First-principles data

At the DFT-r2SCAN level, Cu₂SrO₂ in I4₁/amd shows a ρ_calc of 5.62 g/cm^3, a formation energy ΔE_cp relative to the most competing phases of 22 meV per atom and a cohesive energy of 4.58 eV atom⁻¹. Experimentally, Cu2SrO2 (I41/amd) has a density of 5.54 g/cm³ (single crystal, X-ray density, X-ray diffraction).